SevenNet-l3i5 (machine-learned potential) predicts that Bi4 I1 O4 P1 [C2/m] has a Hill-averaged shear modulus GH of 24.84 GPa, a modulus of elasticity (Hill average) of 63.33 GPa, a Poisson's ratio (Voigt–Reuss–Hill average) of 0.275, a longitudinal wave velocity of the polycrystalline aggregate of 3.053 km s⁻¹, a S-wave velocity of the polycrystalline material of 1.701 km s⁻¹ and a Debye temperature derived from elastic moduli of 206.2 K. SevenNet-l3i5 (machine-learned potential) gives SrMg4Al [P-6m2] a Hill-averaged shear modulus GH of 8.96 GPa, a modulus of elasticity (Hill average) of 24.55 GPa, a C11 of 42.25 GPa, a C12 of 30.35 GPa, a C13 of 21.35 GPa and a C33 of 52.54 GPa. GGA-PBEsol predicts that GaAlSb2 [P2/m] has a Hill-averaged shear modulus GH of 26.25 GPa, a modulus of elasticity (Hill average) of 66.97 GPa, a Poisson's ratio (Voigt–Reuss–Hill average) of 0.276, a Vickers hardness HV from an empirical formula of 3.964 GPa, a longitudinal wave velocity of the polycrystalline aggregate of 4.201 km s⁻¹ and a S-wave velocity of the polycrystalline material of 2.338 km s⁻¹. In the lab, Al0.5Ga0.5Sb (alloy, F-43m) shows a Knoop hardness of 335 kgf/mm² (polycrystal). GGA-PBEsol gives h-ScN [P63/mmc] (started as wurtzite) a Hill-averaged shear modulus GH of 70.61 GPa, a modulus of elasticity (Hill average) of 186.3 GPa, an energy difference ΔE vs. the rock salt (B1) structure of 141.3 meV/atom and a Poisson's ratio (Voigt–Reuss–Hill average) of 0.319.